First-principles data

| Formula | Space group | Case | Theory | Reduction in kink energy due to relaxation [meV] | Additional missing neighbours per kink compared with the unkinked step (within 3.41 Å) |
|---|---|---|---|---|---|
| Ti | P63/mmc | kink in the close-packed steps (A and B in turn) on the (0001) surface, unreconstructed, from the vicinal (-1 3 -2 18) surface with kinks 7.2 Å apart and terraces 9.0 Å wide, mean of the A and B steps | DFT (PBEsol) | 43 | 1 |